RPBE//rev-vdW-DF2 gives Ni(iPr-dad)2 adsorbed on Al/Ni-terminated NiAl(110) precovered with 21.9 Ni per nm² (1.64 nm² cell, iPr-dad: 1,4-diisopropyl-1,4-diazabutadiene) (remark: the same calculation in rev-vdW-DF2 missed its lab check on clean surfaces) an E_ad (negative = bound) of 0.78 eV.
r2SCAN ΔSCF gives a Ga atom (neighbours O at 1.78, 1.85 and 1.95 Å; H at 1.53 Å; nearest metal Ga at 3.17 Å; 1.53 Å from the defect) at an O vacancy holding two H (charge 0; as two H on metals; the missing O was bonded to 1 In and 2 Ga; nearest metals Ga at 1.6 Å, Ga at 2.1 Å, In at 2.4 Å, Ga at 3.2 Å and Ga at 3.6 Å) in amorphous In-Ga-O with In:Ga = 1:5 (remark: not checked against measurements; a learned potential made the glass) an E_B(Ga 2p) − ⟨E_B(Ga 2p, defect-free film)⟩ of -0.85 eV.
HSE06 hybrid DFT gives F_N–Zn_Ga in alpha-GaN (in its lowest form at each charge) (remark: not checked against measurements) a minimum principal component of the elastic dipole tensor, charge state +1, Fermi level at the valence band maximum (positive for expansion) of 6.3 eV, an intermediate principal value of the force dipole tensor (elastic dipole, positive for dilation of the crystal) in the +1 charge state, E_F at the valence band top of 9.3 eV and a largest eigenvalue of the defect force-dipole tensor at charge +1, with the Fermi level at the valence band edge (positive when the defect expands the lattice) of 9.3 eV.
r2SCAN+rVV10 predicts that Re_6/AlN(10-10) (clean surface) (lowest heaped or upright form) has a min. d(Re–Re), intracluster of 2.27 Å, a closest contact with a surface N atom of 1.95 Å, a cluster net charge from Bader analysis of -0.43 e, a net Hirshfeld spin moment of the cluster of 0.2 μ_B and a binding energy of the cluster to the surface, relative to the free cluster in the same frozen geometry (positive if bound) of 12.12 eV.
r2SCAN with semicore states predicts that an O atom (bonded to 2 In and 1 Ga at 1.83 to 2.16 Å) in amorphous In-Ga-O with In:Ga = 1:1 (defect-free, quenched sample 7) (remark: such values missed their lab check; a learned potential made the glass) has a C_Q (e²qQ/h) of ¹⁷O of 6.14 MHz.
r2SCAN+rVV10 predicts that the reaction Zn-O + HCl → Zn-Cl + H-O of one molecule with one Zn-O bond in InGaZnO₄ (amorphous) (at one 2.05 Å bond picked for a low transition state, with the attacked Zn bonded to 4 O, and the leaving O to 2 Ga and 2 Zn at angles of 99°, 113° and 126° to the bond, in the product) (remark: a learned potential made the glass; other bonds change too; the molecule falls apart with no barrier) has a Zn···O separation of the attacked centre and the leaving atom of 2.99 Å, a Zn–Cl distance (attacked atom to the molecule's Cl) of 2.25 Å, a distance between the Cl of the molecule and the transferred H of 2.12 Å and an O(leaving)–H(transferred) distance of 0.98 Å.
r2SCAN meta-GGA predicts that Hᵢ–Oᵢ in A-La₂O₃ (charge -1, at a 6-fold site of O, C2h symmetry, local vibrational mode: the 2nd highest of 5, an asymmetric O-H-O stretch) (remark: the structure may be metastable in r2SCAN) has a fraction of the mode's kinetic energy localized on the defect's H atom of 0.96 and a vibration angle of the defect's H atom with respect to the c-axis of 29 °.
r2SCAN meta-GGA gives (0001) cleavage with Ta replacing Ru atoms at the fracture plane in Ru (P6₃/mmc) (5.26 Ta per nm² or 1 per 3 primitive cells of the plane, neutral cell, cut between atomic planes 2.13 Å apart) an unrelaxed separation energy at an opening displacement of 0.25 Å of 0.449 J/m^2, an unrelaxed separation energy at an opening displacement of 0.45 Å of 1.140 J/m^2, an unrelaxed separation energy at an opening displacement of 0.56 Å of 1.556 J/m^2, an unrelaxed separation energy at an opening displacement of 0.65 Å of 1.897 J/m^2, an unrelaxed separation energy at an opening displacement of 0.9 Å of 2.792 J/m^2 and an unrelaxed separation energy at an opening displacement of 1.4 Å of 4.153 J/m^2.
r2SCAN meta-GGA predicts that Cl trapped at a vacancy of Ni in Ni3Si (Pm-3m) (Cl next to 4 Ni and 4 Si) has a q_Bader(Cl) of -0.58 e and a Cl Bader volume of 13.2 Å³.
r2SCAN ΔSCF on r2SCAN+rVV10 geometries predicts that a surface O atom (bonded to H and 2 Al, and to Al of the adsorbate; 0.1 Å above the adsorbate-free surface's top heavy atom) beside the adsorbed product of the step (O)2AlMe* + H2O → (O)2Al(OH)* + CH4 (earlier: AlMe3 monomer binds at O-H and loses Me as CH4, then the grafted group loses Me as CH4 to another O-H) on hydroxylated α-Al₂O₃(0001) slab carrying 15.3 bridging OH groups per square nanometer of surface (coverage 0.73 per nm²) (remark: its lab check passed, but had no case like this; the product may have lower forms) has an O 1s binding energy (referenced to the vacuum level of the adsorbate-free surface, calibrated to one measured line) of 537.31 eV, an O 1s CLS relative to the substrate component of 3.07 eV, an initial-state O 1s chemical shift referenced to the substrate signal of 2.20 eV and a screening component of the substrate-referenced oxygen 1s binding-energy shift of 0.87 eV.
HSE06-D3(BJ)//r2SCAN+rVV10 predicts that the etch step *Zn + *OH + HBr(g) → *Zn-Br + H2O(g) (HBr turning OH into H2O; once the site has reacted with 1 HBr) on bare wurtzite ZnO(10-10) (1.34 nm² cell) has a calculated initial thin-slab band gap including surface states of 2.54 eV, a vacuum-aligned HOMO level of the starting slab of -6.87 eV, an energy of the lowest unoccupied state of the initial slab, referenced to vacuum of -4.34 eV, a calculated thin-slab band gap including surface states after the reaction step and removal of any gaseous product of 2.55 eV, a highest occupied orbital energy ε_HOMO of the slab relative to E_vac (post-step, any volatile product removed) of -7.03 eV and a slab LUMO energy vs. vacuum after reaction, with any gas-phase product removed of -4.49 eV.
ωB97M-V without VV10//ωB97X-D3(BJ) predicts that gaseous Cr(C2H4)(CO)4 (name: tetracarbonyl(ethylene)chromium) (remark: not checked against measurements) has a mean static electronic polarizability volume α′ of 18.0 Å³.
r2SCAN meta-GGA gives an O atom (bonded to 2 In and 1 Zn; 3.64 Å from the defect) at an O vacancy holding one H (charge +1; as H on metal; the missing O was bonded to 2 In and 1 Ga; nearest metals In at 2.0 Å, Ga at 2.0 Å, In at 2.1 Å, Ga at 3.2 Å and Zn at 3.6 Å) in amorphous In-Ga-Zn-O (In:Ga:Zn = 2:1:2) (remark: not checked against measurements; a learned potential made the glass; includes a lasting rearrangement of the glass; without the cell's charged background, about 0.2 eV higher per unit of positive charge; with the core hole its sign may differ) a ΔE_B(O 1s, initial state) with respect to the pristine-film O average of -0.05 eV and an initial-state contribution to the O 1s binding energy shift, referenced to the same atom with no defect present of -0.33 eV.
HSE06 ΔSCF predicts that a C atom (bonded to 3 Si at 1.77 to 1.78 Å; 2.1 Å from the defect's centre; 5.5 Å into the 4H-SiC from the interface) at a Si vacancy (charge -3; spin moment 1 μB; 3.8 Å into the 4H-SiC from the interface) in a stack of SiO2 on 4H-SiC(11-20) (remark: atoms' shifts narrowly missed their lab check; one small model of the interface; the mean of any spin-split line) has a C 1s binding energy shift with respect to the same atom without the defect of -3.13 eV.
r2SCAN meta-GGA predicts that Sc on Ga's site in zinc-blende GaP (F-43m) has a d_min(Sc–P), q = 0 of 2.49 Å and a Δr(Sc) from the lattice site, q = 0 of 0.13 Å.
HSE06 hybrid DFT gives C_Si–Hf_Si in β-Si₃N₄ (charge -3, spin 1/2, about C1 symmetry, nucleus: Si with 4 N at 1.77 to 1.91 Å and 1 C at 1.93 Å, 1.93 Å from the atom with the most spin) (remark: the isotropic part lacks core polarization) a ²⁹Si principal hyperfine coupling constant (smallest in magnitude) of 15.2 MHz, a ²⁹Si hyperfine parameter A_2 (principal values ordered by magnitude) of 17.8 MHz and a ²⁹Si HF tensor principal value A_ii (largest in magnitude) of 20.5 MHz.
rev-vdW-DF2 gives Si₃H₈ on PF₃-covered, Si-terminated CoSi₂(111) (PF₃ coverage 1.8 nm⁻²) (1.12 nm² cell) a longest silicon-hydrogen bond length in the adsorbate of 1.50 Å and a d(Si–Si) in the adsorbate of 2.35 Å.
r2SCAN meta-GGA predicts that a Sn_Al center in ordered In₀.₂₅Al₀.₇₅As (P-43m) (an ordered alloy) has a net atomic charge of Sn from Bader analysis, defect charge state +1 of 0.88 e.
r2SCAN on PBEsol geometries predicts that randomly placed Ni atoms on Cu sites in CuAl2 (I4/mcm) (24.8 per 100 lattice sites, or 74% of the Cu sites) has an electronic density of states at the Fermi energy, N(E_F) of 0.37 states/(eV atom).
r2SCAN+rVV10 predicts that the etch step *In + *OH + HF(g) → *In-F + H2O(g) (HF turning OH into H2O) on hydroxylated bixbyite In₂O₃(111) with 3.4 OH per nm² in bridging sites (1.78 nm² cell) has a vacuum-aligned HOMO level of the starting slab of -5.78 eV, an energy of the lowest unoccupied state of the initial slab, referenced to vacuum of -4.04 eV, a highest occupied orbital energy ε_HOMO of the slab relative to E_vac (post-step, any volatile product removed) of -6.02 eV and a slab LUMO energy vs. vacuum after reaction, with any gas-phase product removed of -4.28 eV.
r2SCAN meta-GGA predicts that an O atom (neighbours Ga at 1.85 Å (which has 4 O), Ga at 1.87 Å (4 O), Ga at 1.91 Å (5 O); 2.41 Å from the defect) at an O vacancy (charge +2; the missing O was bonded to 1 In and 3 Ga; nearest metals Ga at 2.1 Å, Ga at 2.2 Å, Ga at 2.3 Å, In at 2.5 Å and Ga at 3.1 Å) in amorphous In-Ga-Zn-O (In:Ga:Zn = 1:4:1) (remark: such values missed their lab check; a learned potential made the glass; includes a lasting rearrangement of the glass) has a C_Q (e²qQ/h) of ¹⁷O of 5.70 MHz and an electric field gradient asymmetry parameter of 0.20.
harmonic transition-state theory on optB88-vdW//rev-vdW-DF2 predicts that the dissociation of adsorbed Mo(N(CH₃)₂)4 into adsorbed Mo(N(CH₃)₂)3 and adsorbed N(CH₃)₂ on Mo(110) carrying 14.3 Zn atoms per nm² (1.75 nm² cell) (remark: the same calculation in rev-vdW-DF2 missed its lab check on clean surfaces' barriers; DFT didn't follow the whole path; may be too fast, as any rise to the separated fragments isn't counted) has a log10 of the forward rate constant in s⁻¹ at 200 °C of -0.2, a log10 of the forward rate constant in s⁻¹ at 300 °C of 1.3, a log10 of the forward rate constant in s⁻¹ at 400 °C of 2.5 and a log10 of the probability of reaction per surface impingement from the gas at 300 °C of -6.9.
r2SCAN+rVV10 gives a 5-atom Mg cluster on Al(111) (lowest heaped or upright form) a min. d(Mg–Mg), intracluster of 2.96 Å, a closest contact with a surface Al atom of 2.83 Å, a net Hirshfeld spin moment of the cluster of 0.0 μ_B and a binding energy of the cluster to the surface, relative to the free cluster in the same frozen geometry (positive if bound) of 5.68 eV.
r2SCAN on HSE06 geometries gives a Mn_Ti center in anatase TiO₂ (I4₁/amd) (charge +1, spin 2, about Cs symmetry, nucleus: O with 1 Mn at 1.90 Å and 2 Ti at 1.94 to 1.99 Å, 1.9 Å from the atom with the most spin) (remark: a lower, rearranged state exists; a state with opposed spins is lower; the ground state is unsure; in a test radical the isotropic part was over 25% off the all-electron value) an isotropic hyperfine interaction with the oxygen-17 nucleus of -1.18 MHz and a uniaxial hyperfine constant b of the oxygen-17 nucleus (A∥ = a + 2b) of -2.52 MHz.
LAK ΔSCF on r2SCAN geometries gives a hydroxyl's O at an O vacancy holding two H (charge +2) in amorphous In-Ga-Zn-O (In:Ga:Zn = 1:2:1) (remark: a learned potential made the glass; some sites include a lasting rearrangement of the glass) a 1σ width of the O 1s core-level shift (CLS) distribution for 8 sites of 0.43 eV.
PBEsol ΔSCF on r2SCAN geometries gives an Al atom (bonded to 5 O at 1.90 to 1.97 Å and 1 F at 1.91 Å; bonded to the added F; 4.0 Å into the amorphous Al2O3 from the electrode's outer plane) at F on O's site (2.1 Å into the amorphous Al2O3 from the electrode's outer plane) in a stack of TaN(001)–amorphous Al₂O₃–TaN(001) junction with O added at an areal density of 4.8 nm⁻² (remark: atoms' shifts narrowly missed their lab check; one small model of the interface; the stack has a lower, rebuilt form; the shift's zero is unsure by a few tenths of an eV; the frozen core made Al's shifts 12% off in test molecules) a shift in the aluminum 2p core-electron binding energy from its mean between 3 and 5.5 Å from the metal in defect-free amorphous Al₂O₃ of 0.64 eV, an initial-state component of the Al 2p CLS vs. the mean line in defect-free a-Al₂O₃ at 3–5.5 Å from the metal of 0.58 eV and a final-state contribution to the Al 2p core-level shift relative to the average line 3 to 5.5 Å from the metal in defect-free amorphous Al₂O₃ of 0.06 eV.
r2SCAN with semicore states predicts that an O atom (bonded to 1 Ga and 3 Zn at 1.84 to 2.05 Å) in amorphous Ga-Zn oxide (Ga:Zn = 1:5) (defect-free, quenched sample 3) (remark: such values missed their lab check; a learned potential made the glass) has a C_Q (e²qQ/h) of ¹⁷O of -3.16 MHz.
r2SCAN meta-GGA gives Ti_Hf–Y_Hf in monoclinic HfO₂ (P2₁/c) (charge -1) an O Bader charge (one atom, 0.7 Å from the defect center) of -1.21 e, an O Bader charge (one atom, 2.3 Å from the defect center) of -1.26 e, an O Bader charge (one atom, 2.4 Å from the defect center) of -1.24 e, an O Bader charge (one atom, 2.5 Å from the defect center) of -1.37 e, an average partial charge from Bader analysis of 3 oxygen atoms 3.0 Å away from the defect center of -1.33 e and a Hf Bader charge (one atom, 3.1 Å from the defect center) of 2.65 e.
rev-vdW-DF2 predicts that the elementary step SiHCl₃* → SiCl₃* + H* on the Si termination of Mo₃Si(110) at 14.8 nm⁻² F precoverage (1.35 nm² cell) (remark: the layer has a lower arrangement that the search missed; the surface itself rearranges; counts from the reactant's rearranged layer; the top may be too high, as its layer is in a higher form than the reactant's; may include a further rebuilding of the surface; the barrier may be too low, as DFT didn't follow the whole path) has a Si–H distance in the transition state, breaking bond of 1.91 Å, a magnitude of the imaginary frequency at the transition state in the rigid-slab approximation of 286 cm^-1, a net QTAIM charge on the adsorbate in the transition state of -0.18 e and a zero-point energy contribution to the forward activation barrier of -0.07 eV.
r2SCAN+rVV10//rev-vdW-DF2 predicts that the reaction Rh(cod)(Cp)* → Rh(cyclo[CCH2CH2CHCHCH2CH2CH])(Cp)* + H* on Rh(211) precovered with 1.1 (Cp) per nm² (1.78 nm² cell, cod: 1,5-cyclooctadiene) (remark: the same calculation in rev-vdW-DF2 missed its lab check on clean surfaces' barriers; an adsorbate's ring lies on the surface, and has nearly left its metal; the slab's lower magnetic state isn't used) has a forward activation barrier from the adsorbed reactant of 0.76 eV.
r2SCAN with semicore states gives an O atom (bonded to 4 In at 2.12 to 2.27 Å) (the lower in coupling of 2 such) in amorphous In-Ga-Zn-O (In:Ga:Zn = 10:1:1) (defect-free, quenched sample 7) (remark: such values missed their lab check; a learned potential made the glass) a C_Q (e²qQ/h) of ¹⁷O of -2.74 MHz.
LAK ΔSCF on r2SCAN geometries predicts that an In atom (neighbours O at 2.10, 2.17, 2.20 and 2.23 Å; H at 1.75 Å; nearest metal In at 3.02 Å; 1.75 Å from the defect) at an O vacancy holding one H (charge -1; as H on metal; the missing O was bonded to 4 In; nearest metals In at 1.9 Å, In at 2.0 Å, In at 2.3 Å, In at 2.9 Å and Zn at 3.7 Å) in amorphous In-Zn-O with In:Zn = 5:1 (remark: not checked against measurements; a learned potential made the glass; it may ionize in a larger cell; metals trap two of the electrons, and in HSE06 such forms are almost never as stable as charge +1; without the cell's charged background, about 0.2 eV higher per unit of positive charge) has an E_B(In 3d) − ⟨E_B(In 3d, defect-free film)⟩ of -0.35 eV.